HfTi3C2N2(11-20) surface (R3m), slab thickness = 7.7 Å by optB86b-vdW (remark: doubtful: it includes the strain energy of another functional's geometry) => surface energy 3.4 J/m²
AgCu8Se6 (R-3) by DFT-HSE06 => density of states within about 0.4 eV of the Fermi level 0.408 states/eV per atom